First-principles data

formula	symmetry	system	functional	remark	result
CuAu-ordered GaAlAs2	P-4m2	interstitial Si, an ordered alloy	r²SCAN	the spin is unsure; a lower state may be missing	number of singly occupied orbitals in the +2 charge state 0.0; number of singly occupied orbitals in the 0 charge state 0.0; number of singly occupied orbitals in the -1 charge state 1; number of singly occupied orbitals in the -2 charge state 0.0; Si local moment for q = -1 (PAW sphere) 0.14 μ_B
MgZnSe2	P-4m2	Cr on Zn's site, an ordered alloy	r2SCAN+rVV10	-	number of singly occupied orbitals in the +2 charge state 2; number of singly occupied orbitals in the +1 charge state 3; number of singly occupied orbitals in the 0 charge state 4; number of singly occupied orbitals in the -1 charge state 5; Cr local moment for q = +2 (PAW sphere) 2.29 μ_B; Cr local moment for q = +1 (PAW sphere) 2.84 μ_B
HfZrO4	Cmmm	W on Hf's site	r²SCAN	the spin is unsure	number of singly occupied orbitals in the -3 charge state 1
Si2CN4	Aea2	Al(C)	r²SCAN	the spin is unsure	number of singly occupied orbitals in the -3 charge state 0.0
rhombohedral LaAlO3	-	Au(La)	r²SCAN	the spin is unsure	number of singly occupied orbitals in the -2 charge state 0.0; number of singly occupied orbitals in the -3 charge state 1; number of singly occupied orbitals in the -4 charge state 0.0; Au local moment for q = -3 (PAW sphere) 0.41 μ_B
ZrSiO4	I41/amd	Ga(Si)	r²SCAN	-	number of singly occupied orbitals in the 0 charge state 1; number of singly occupied orbitals in the -1 charge state 0.0
orthorhombic perovskite PbZrO3	Pbam	Co(Pb), 4g Wyckoff position, first coordination shell of 4 oxygen atoms at an average distance of 2.50 Å	r²SCAN	-	number of singly occupied orbitals in the -3 charge state 0.0; Co local moment for q = +4 (PAW sphere) 2.10 μ_B; Co local moment for q = +3 (PAW sphere) 1.69 μ_B; Co local moment for q = +1 (PAW sphere) 1.76 μ_B; Co local moment for q = 0 (PAW sphere) 1.02 μ_B; Co local moment for q = -1 (PAW sphere) 1.95 μ_B
Al7BN8	Cm	Ni on B's site, an ordered alloy	r²SCAN	-	number of singly occupied orbitals in the +1 charge state 2; number of singly occupied orbitals in the 0 charge state 3; number of singly occupied orbitals in the -1 charge state 2; number of singly occupied orbitals in the -2 charge state 1; Ni local moment for q = +1 (PAW sphere) 1.39 μ_B; Ni local moment for q = 0 (PAW sphere) 1.79 μ_B